Calculated properties

Q: What does r²SCAN+U+rVV10 give for rhombohedral Co<sub>2</sub>CuCsCl<sub>8</sub> (R-3)?
A: The hole effective mass m<sub>h</sub>* in the (001) plane is 3.2 m0 and the hole mass parallel to the c-axis is 6.3 m0.

Q: What does r²SCAN give for L12 Pt<sub>3</sub>Y?
A: The G is 75.7 GPa, the E is 200 GPa, the Poisson's coefficient ν is 0.32, the mass density is 16.3 g/cm³, the bulk modulus (K) is 186 GPa and the universal elastic anisotropy index is 0.27.

Task: estimate the r²SCAN+rVV10 result for monoclinic C<sub>2</sub>H<sub>8</sub>BiGeNS<sub>4</sub> (P2<sub>1</sub>).
Answer: N 2p PDOS per atom integrated over occupied states 3.1, VBM-referenced center of mass of the occupied N 2p partial DOS -7.87 eV, H 1s PDOS per atom integrated over occupied states 0.6, VBM-referenced center of mass of the occupied H 1s partial DOS -5.86 eV, Bi 6s PDOS per atom integrated over occupied states 2.0 and VBM-referenced center of mass of the occupied Bi 6s partial DOS -9.51 eV

Q: What does r²SCAN+rVV10 give for hexagonal Bi<sub>2</sub>AuK<sub>4</sub>Cs (P6<sub>3</sub>/mmc)?
A: The first-neighbor distance r(Au–Bi) is 2.74 Å, the first-neighbor distance r(K–Bi) is 3.51 Å and the first-neighbor distance r(Cs–Au) is 3.52 Å.